Simulation summary

compound; case; method; density of states N(E) averaged over approximately EF ± 0.2 eV [states/eV per atom]; average Fermi velocity [10⁵ m/s]; strain energy per atom [meV per atom]; mean biaxial stress (tension positive) [GPa]
rock-salt cadmium(II) selenide; (110) plane strained biaxially by +1.2%; vdW-DF-cx; 0.290; 3.785; 2.174; 1.284